DFT results

Mo substituting for Si at the coincidence interface of Si-terminated CoSi2(111) with N-terminated WC-type TaN(0001), substituting on the most compressed Si site, one solute atom per 0.86 nm², matched at 7:12 surface cells, rotated by 10.9°, TaN strained by -2.2% and -2.2% | r²SCAN (remark: not checked against measurements; an idealized interface, with no sites tried inside the TaN; a lower structure may exist; the clean interface may be only metastable) | E_seg relative to a substitutional site in bulk CoSi2 (negative if bound) -0.63 eV